First-principles data

| compound | system | method | remark | result |
|---|---|---|---|---|
| (100)-(2×1) Si<sub>0.5</sub>Ge<sub>0.5</sub> with one H on each dimer atom | etch step (*Ge)2(*SiH)GeH + HCl(g) → (*Ge)2(*SiH)GeCl + H2(g) (HCl replacing H), 1.22 nm² cell | rev-vdW-DF2//r2SCAN+rVV10 | r2SCAN+rVV10 missed its lab check on barriers; one random arrangement of the alloy | activation energy from the adsorbed state 1.03 eV; transition-state energy vs. reactants at infinite separation 0.85 eV; reverse barrier from the adsorbed products 1.63 eV; effective barrier including desorption, defined as the largest rise from any state to a later state 1.03 eV |
| aqueous half-reaction [Cu(NO3)2(H2O)4] + e⁻ ⇌ [Cu(NO3)2(H2O)2]⁻ + 2 H2O | ligand, in any protonation state: nitrate | ωB97M-V/SMD//B3LYP-D4 with 12 explicit outer waters | the method's mean absolute error on like measurements is 0.19 V | standard electrode potential relative to the standard hydrogen electrode (SHE) 0.19 V |
| non-crystalline InGaZnO<sub>4</sub> formed by cooling at 270 kelvin per picosecond | O atom (bonded to 2 In and 2 Zn at 1.92 to 2.30 Å), defect-free, quenched sample 3 | LAK on r2SCAN geometries | such values missed their lab check; a learned potential made the glass | ¹⁷O NMR quadrupolar coupling parameter C_Q 0.89 MHz |
| H at the coincidence interface of Mo(110) with Si-terminated 3C-SiC(111) | one solute atom per 0.84 nm², matched at 6:5 surface cells, rotated by 19.5°, SiC strained by 2.3% and 0.2% | PBEsol | the same calculation in r2SCAN missed its lab check; an idealized interface, with no sites tried inside the SiC | ΔW<sub>sep</sub> per solute atom (Rice-Wang), solute on the Mo fracture surface, negative for embrittlement -0.60 eV |
| TiN(100) (clean surface) | reaction SiH3(NSi2H6) → SiH2(NSi2H6)* + H*, 1.16 nm² cell | optB88-vdW//r2SCAN+rVV10 | not checked against measurements | energy change of reaction from isolated reactants to adsorbed products -0.92 eV |
| an O vacancy in a stack of amorphous HfO2 between TaN(001) electrodes with 4.8 more O per nm² | 7.9 Å from the electrode's outer plane at interface 1, in the amorphous HfO2, at a site bonded to 4 Hf, 8.0×10¹³ per cm² | LAK | one site in one model; only metastable here | defect charge state q at the Fermi level of the electrode 0.00 e; Bader electron transfer from the defect to the electrode -0.01 |
| α-quartz O<sub>2</sub>Si | H interstitial complexed with a substitutional C impurity at the O site, charge -1, C1 symmetry, local vibrational mode: the 2nd highest of 2, a bend or wag of H across its bond to C, in a phonon gap | HSE06 at r2SCAN's lattice | its lab check passed, but had no case like this | harmonic frequency ω 937 cm-1 |
| dissociative electron attachment to gas-phase Nb(SiH<sub>3</sub>)F<sub>4</sub> forming SiH<sub>3</sub>⁻ and NbF<sub>4</sub> | - | ωB97M-V//ωB97X-D3(BJ) | not checked against measurements | thermodynamic threshold energy at 0 K 0.31 eV |